At the r²SCAN level, monoclinic Ni8PtFeMn2 (Cm) shows a cell volume per atom of 11.6 A^3/atom.
At the GFN1-xTB (tight binding) level, monoclinic Cu8Li (C2/m) shows a cell volume per atom of 13.9 A^3/atom.
At the r²SCAN level, tetragonal AgLiNi4Zr4 (P4/m) shows a cell volume per atom of 16.6 A^3/atom.
At the PBEsol level, UReB4 (Cmmm) shows a cell volume per atom of 10.0 A^3/atom.
At the rev-vdW-DF2 level, triclinic Hg6As3PCl4 (P1) shows a cell volume per atom of 28.6 A^3/atom.
At the PET-OMat-S (machine-learned potential) level, monoclinic Pt2CoSi3 (P21/m) shows a cell volume per atom of 13.7 A^3/atom.
According to PBEsol, Ga3Al2NP4 (Cm) has a cell volume per atom of 18.1 A^3/atom.
According to r²SCAN, monoclinic Tl2CO3 (C2/m) has a cell volume per atom of 18.1 A^3/atom.